DFT results

1. NASICON-type sodium dizirconium tris(phosphate): r2SCAN+rVV10 theoretical density 3.20 g/cm3, decomposition energy ΔEd (compound minus competing phases) -36 meV/atom, E_coh 6.19 eV atom⁻¹ [measured: density 3.2 g/cm³ (ceramic, X-ray density, XRD Rietveld refinement)]
2. F2NOTi2 [P4/mmm]: r²SCAN mean atomic volume 11 Å^3/atom
3. B4WY [Pbam]: HSE calculated smallest direct gap 0.55 eV
4. Cu4Mg2HfTiO8 [C2]: HSE magnetic moment per atom 0.0 Bohr magnetons per atom
5. O4SbSc [P21/c]: r²SCAN mean atomic volume 12 Å^3/atom
6. CuAsSe2 [Pnma]: r2SCAN+rVV10 mean atomic volume 22 Å^3/atom
7. CaHMgN [Pmmn]: r²SCAN ΔHf -0.9 eV atom⁻¹
8. divanadium pentoxide [P4/n], temperature: 300: r2SCAN+rVV10 κph ∥ c (300 K, BTE, r2SCAN) 2.28 W/m-K [measured: V2O5 (Pmmn): thermal conductivity 4.4 W/(m K) (298 K)]
9. Ti5V2O13 [P-1]: r2SCAN+U mean atomic volume 10 Å^3/atom
10. As2CaO6 [P63/mcm]: r²SCAN ΔHf -1.9 eV atom⁻¹
11. B4As3P [P-43m], temperature: 300: r²SCAN maximum directional lattice thermal conductivity at 300 K from the Boltzmann transport equation with r2SCAN 393.73 W/m-K, isotopically pure average lattice thermal conductivity at 300 K (r2SCAN, BTE) 416.97 W/m-K, four-phonon (4ph) share of scattering among the phonons responsible for heat transport at 300 K from the Peierls–Boltzmann equation in r2SCAN 7.5 %, thermal-conductivity-weighted median phonon mean free path at 300 K from r2SCAN BTE calculations 657.1 nm, lattice thermal conductivity along the a axis at 300 K from the Boltzmann transport equation with r2SCAN 393.73 W/m-K, BTE-calculated b-direction phonon thermal conductivity κph at 300 K in r2SCAN 393.73 W/m-K
12. β-molybdenum digermanide: r²SCAN root-mean-square Fermi speed ⟨v_F²⟩^(1/2) 5.15 10⁵ m/s, Drude plasma frequency for E ∥ a 2.01 eV, plasma frequency along the b axis 2.01 eV, ωp (E ∥ c) 2.57 eV
13. Li2Sn2S3 [R-3m]: r2SCAN+rVV10 ΔHf -0.9 eV atom⁻¹
14. AgBa4Hf4Nb4O24Rb3 [P-43m], temperature: 300: r²SCAN κph ∥ c (300 K, BTE, r2SCAN) 3.77 W/m-K
15. AgS3U [Pnma]: r²SCAN mean atomic volume 23 Å^3/atom
16. Pd4Cu2S [P4/mmm]: r²SCAN average interband ε2 from 800 to 2500 nm 38.2, spectrally averaged (700–1350 nm) volume-normalised absorption of a small nanosphere in water 4.3 μm² per μm³, spectrally averaged (400–700 nm) volume-normalised absorption of a small nanosphere in water 17.5 μm² per μm³
17. PbSnS2 [P21/m], temperature: 300: derived from AMSET without the carriers' screening of phonons (r2SCAN's bands fitted to HSE06's, with spin-orbit coupling), and from the phonons' Boltzmann equation (r2SCAN+rVV10) maximum n-type thermoelectric figure of merit at 600 K (κL scaled from 300 K) 0.74
18. CSi3Ti5 [P63/mcm]: r²SCAN ΔHf -0.9 eV atom⁻¹
19. AgBaP3 [P212121]: HSE calculated smallest direct gap 1.59 eV
20. antiperovskite tetramanganese nitride: r²SCAN shear modulus μ 91 GPa, Young's modulus 224 GPa
21. Nb4Si3W (301) surface [I4/mcm]: r²SCAN surface energy 2.6 J/m^2
22. Cs2F6MnSr [Fm-3m]: a learned potential, quasi-harmonic to first order, on a structure that the potential relaxed and DFT didn't axial thermal expansivity (1/c)(dc/dT) at 300 K from an ML potential 15.0 ppm/K
23. Bi2ILaTe4 [R3m]: HSE06 with spin-orbit coupling proportion of conduction band edge spin polarization along one axis, HSE06 hybrid functional 50 %, HSE06 spin-splitting energy ΔE at the CBM 317 meV, Eg (HSE06+SOC) 0.19 eV, uniaxial share of the spin texture around the valence band maximum, calculated with HSE06 50 %, HSE06 spin splitting at the valence band maximum 186 meV, coefficient of the k-linear term in the valence-band-edge spin splitting calculated with HSE06 2.19 eV Å
24. AlKSn5 [P1]: r2SCAN+rVV10 calculated band gap 0.6 eV
25. PHF4 [P21/c]: r²SCAN electronic contribution to the dielectric constant 1.91
26. stannite AZTS: HSE ΔHf -0.5 eV atom⁻¹
27. AuBa2Pd2 [Cmce]: GGA-PBEsol mean atomic volume 25 Å^3/atom
28. NaTaTe2 [P63/mmc]: r²SCAN theoretical density 7.55 g/cm3, decomposition energy ΔEd (compound minus competing phases) 58 meV/atom, E_coh 4.02 eV atom⁻¹
29. Ca3N [R-3c]: r2SCAN+rVV10, harmonic min. optical phonon freq. at Γ (DFT-r2SCAN, neg. if imag.) 81 1/cm, highest q = 0 phonon frequency from the analytic part of the r2SCAN dynamical matrix 554 1/cm, r2SCAN frequency of the softest cell-doubling mode (imaginary shown as negative) 30 1/cm, frequency of the most unstable phonon mode from r2SCAN (negative, or 0 if all modes are stable) 0 1/cm, phonon cutoff frequency from r2SCAN 554 1/cm, first moment of the normalized r2SCAN phonon density of states 218 1/cm
30. Ga2GeO6Zn [R3], temperature: 300, bands: hse06, carriers: electrons, doping: 19: strained cells' stresses (r2SCAN) input longitudinal modulus for the AMSET calculation 360 GPa
31. HOTm [P21/c]: r²SCAN (remark: 4f moments left out) magnetic moment per atom 0.0 Bohr magnetons per atom
32. Mg7Pb25S24Se8 [R3m]: r2SCAN+rVV10 (remark: without LO-TO splitting) highest Γ-point phonon frequency 254 1/cm